With HSE06, we obtain for the (110) facet of Cr<sub>2</sub>FeSe<sub>4</sub> (space group C2/m) (17.0 Å slab) (remark: doubtful: the run may have ended in a false, metastable or unconverged electronic or spin state) a work function Φ of 5.32 eV.
Calculations on Li5CuO4 (space group C2/m) with HISS (remark: doubtful) yield a calculated largest energy gap near the Fermi level of 3.356 eV.